Compound  Theory  d(Al–O) in the adsorbate [Å]  d(C–O) in the adsorbate [Å]
Al(N(CH3)2)2(CH3O) adsorbed on Al-terminated D023-ZrAl3(110)  rev-vdW-DF2  1.86  1.43